Simulation summary

The Hf-Zn pair (Hf_{In}–Zn_{Ga}) in monoclinic InGaZnO4 [P2/m, #10] (ordered cation sublattice, most stable configuration taken separately for each charge state) was studied in HSEsol (remark: the supercell may bias an open shell's anisotropy; not checked against measurements), where its gradient of formation energy against tensile biaxial strain, (001) plane, charge +1, p-type limit (EF at VBM) equals 19 meV/% and its formation energy strain slope, uniaxial tension ∥ [100], q = +1, EF − E_VBM = 0 equals -13 meV/%. Within r²SCAN, Ta incorporated on the Hf sublattice in m-HfO2 (lowest-energy structure taken separately for each charge) (remark: the supercell may bias an open shell's anisotropy; not checked against measurements) is found to have a gradient of formation energy against tensile biaxial strain, (001) plane, charge -1, p-type limit (EF at VBM) of -30 meV/% and a formation energy strain slope, uniaxial tension ∥ [100], q = -1, EF − E_VBM = 0 of -58 meV/%. A Fe interstitial in α-quartz SiO2 (lowest-energy structure taken separately for each charge) was studied in r²SCAN (remark: the supercell may bias an open shell's anisotropy; not checked against measurements), where its gradient of formation energy against tensile biaxial strain, (001) plane, charge +2, p-type limit (EF at VBM) equals -42 meV/%, its lowest slope of formation energy vs. tensile strain among defect orientations, uniaxial stress along [100], charge +2, Fermi level at the valence band maximum equals -34 meV/% and its max ∂E_form/∂ε for [100] uniaxial stress, tension positive, maximum taken over orientations, charge state q = +2, εF = VBM equals 15 meV/%. Sb incorporated on the Al sublattice in alpha-Al2O3 (lowest-energy structure taken separately for each charge) was studied in DD-r²SCAN (remark: the supercell may bias an open shell's anisotropy; not checked against measurements), where its gradient of formation energy against tensile biaxial strain, (001) plane, charge -1, p-type limit (EF at VBM) equals -690 meV/% and its formation energy strain slope, uniaxial tension ∥ [100], q = -1, EF − E_VBM = 0 equals -243 meV/%. Within r²SCAN, the O self-interstitial in beta-Ga2O3 (lowest-energy structure taken separately for each charge) (remark: the supercell may bias an open shell's anisotropy; not checked against measurements) is found to have a gradient of formation energy against tensile biaxial strain, (001) plane, charge +1, p-type limit (EF at VBM) of -136 meV/% and a formation energy strain slope, uniaxial tension ∥ [100], q = +1, EF − E_VBM = 0 of -18 meV/%.